formula  system  theory  remark  core-level C 1s binding-energy shift (relative to C bonded to 3 H and Si in gaseous SiMe2(NMe2)2) [eV]
clean m-HfO₂(001)  C atom (bonded to 3 H and Si; one of 2 alike) of intact adsorbed SiMe2(NMe2)2, coverage 0.95 per nm²  HSE06 ΔSCF on r²SCAN+rVV10 geometries  not checked against measurements; the surface is metastable, as it has a lower form; a bond of the surface opens  0.42